Calculated properties

Calculations on the etch step (*O)3Si(OSi(CH3)3) + HF(g) + H2O(g) → (*O)2SiF(OSi(CH3)3) + *OH + H2O(g) (HF breaking the Si-O back bond, with H2O as the proton's relay) on a-SiO2 with 2.1 OSiMe3/nm² and 2.1 OH/nm² (Si center with Si-O distances of 1.59, 1.61, 1.65 and 1.65 Å before reaction, 1.61 Å bond cleaved, 1.45 nm² simulation cell) with HSE06-D3(BJ)//r2SCAN+rVV10 with a CCSD(T) cluster correction (remark: not checked against measurements; a better way to the gas may need less; one patch of a glass that a learned potential made; one site of one small amorphous model) yield an energy required to desorb the volatile reaction product of 0.40 eV. With rev-vdW-DF2//r2SCAN+rVV10, we obtain for the etch step (*Si)2(*SiF)SiF → the surface without it + SiF2(g) (SiF2 leaving, with its neighbour's F; doped with P; P in place of a subsurface Si, two bonds from the site) on F-terminated Si(100)-(2×1) (one F per dimer atom) (computational cell spanning 1.18 nm² in the surface plane) (remark: r2SCAN+rVV10 missed its lab check on desorption; for the first to leave a perfect terrace; for very heavy doping, and the dopant's effect is uncertain by about 0.1 eV) an energy required to desorb the volatile reaction product of 0.44 eV.